{"formula": "cesium gallium selenide CsGaSe2", "sg": "I-42d, tetragonal", "xc": "GGA-PBE", "D_calc [g cm⁻³]": 4.43, "atomisation energy per atom [eV/atom]": 3.08}